Computed values

Task: estimate the v2-sregTM result for Zr substituting for U in U2N3 (space group P-3m1) (1 in 12).
Answer: density of states within about 0.4 eV of the Fermi level 0.802 states/eV per atom, spin polarisation near the Fermi level 72.67 %, net spin moment of the cell 16.01 μB and largest spin moment on one atom 1.538 μB